formula; system; method; remark; activation barrier (from the adsorbed state) [eV]; transition-state energy (relative to the separated reactants) [eV]; reverse barrier (from the adsorbed products) [eV]
TMS-capped α-cristobalite SiO₂(101) (2.4 OTMS/nm², 2.4 OH/nm²); etch step (*O)Si(CH3)3 + H2O(g) → *OH + Si(CH3)3(OH)(g) (H2O breaking the last Si-O back bond), 1.63 nm² cell; RPBE//r²SCAN+rVV10; "r2SCAN+rVV10 missed its lab check on barriers; a higher saddle may lie on the way"; 1.75; 1.39; 2.40
slab of Si(111) in which every first-layer atom is bonded to one CH₃; etch step (*Si)3Si(CH3) + HF(g) → (*Si)3SiF + CH4(g) (HF replacing CH3), 1.15 nm² cell; HSE06-D3(BJ)//r²SCAN+rVV10 with a ωB97M-V cluster correction; r2SCAN+rVV10 missed its lab check on barriers; 2.12; 2.00; 3.48